Computed values

formula & symmetry & theory & Fermi-level density of states [per eV per atom] \\
\hline
D0a TaNi$_{3}$ & - & DFT (r2SCAN) & 0.59 \\
NbNi$_{6}$In & P4/mmm & DFT (r2SCAN) & 0.14 \\
Sc6NS2 & P21/c & DFT (r2SCAN) & 0.75 \\
Rh4Pb5 & Fmmm & DFT (r2SCAN) & 0.38 \\
Ni$_{7}$ZnAs$_{2}$ & I4/mmm & DFT (r2SCAN) & 0.49 \\
La$_{2}$Mn$_{2}$Cu$_{15}$ & R$\bar{3}$m & DFT (r2SCAN) & 0.52 \\
Nd$_{2}$Zn$_{5}$Sn & Cmcm & DFT (r2SCAN) & 0.40 \\
Ta2NbMn3 & P4/mmm & DFT (r2SCAN) & 0.25 \\